Calculated properties

When a neutral Hf-on-Fe antisite in C15 HfFe2 (Fd-3m) (24-atom cell) is calculated with GGA-PBEsol, the electronic DOS in a window of about ±0.4 eV centered on the Fermi energy is 0.872 states/eV per atom, the spin polarisation near the Fermi level is -6.88 %, the total spin moment per cell is 22.02 μB and the highest spin moment of any atom is 1.838 μB.

When the (110) surface of GaAs (F-43m) is measured, the surface energy is 0.87 J/m² ((110) face, fracture energy, fracture experiments). We ran MACE-MPA-0 (machine-learned potential) on the (110) surface of zinc-blende GaAs (F-43m) (6.0 Å film) and found that its E_surf is 0.58 J m⁻².